Computed values

formula, symmetry, theory, remark, result
Sr3Sc3Sb4, P21/m, r²SCAN, the magnetic order is undecided, magnetic moment 0.10 μB/atom
Ba3B2Se6, R-3c, "diffusion Monte Carlo on cohesion (with LDA's fixed nodes, against r2SCAN)", -, correction by diffusion Monte Carlo to the cohesive energy -0.03 eV per atom
AlIrO6H6, P21, r²SCAN, -, density 5.34 g/cm³; energy above competing phases 44 meV/atom; cohesive energy 4.37 eV/atom
Nb2VN3, P-3m1, r²SCAN, -, magnetic moment 0.00 μB/atom